rev-vdW-DF2 gives the reaction Rh(EtCp)(cod)* → Rh(cod)* + (EtCp)* on Rh(211) precovered with 7.3 CO per nm² (1.78 nm² cell, cod: 1,5-cyclooctadiene) a Rh-C bond length in the transition state (breaking bond) of 2.84 angstrom, an absolute value of the transition-state imaginary frequency, frozen slab of 61 cm⁻¹, a net charge on the adsorbate at the saddle point (Bader partitioning) of 0.68 e and a ΔZPE‡ (forward) of -0.06 eV.